HSE06 gives F_O in a-InGaZnO4 (cooling rate 270 K/ps) (remark: a learned potential made the glass; not checked against measurements; a lower hop is often missed; one hop doesn't show how mobile it is) a standard deviation over sites of the lowest single-hop barrier for F migration, charge +1 of 0.58 eV. HSE06 (relaxed in HSE06) predicts that a-Sn-Zn-O (Sn:Zn = 1:1) containing an H_i defect (remark: a learned potential made the glass; not checked against measurements; only 5 of 18 sites gave a value; in r2SCAN it would probably ionise first at most sites; a larger cell would probably lower r2SCAN's barrier at some sites) has a standard deviation among sites of the lowest single-hop barrier for hydrogen hopping from a metal to a hydroxyl, charge state -1 of 0.25 eV.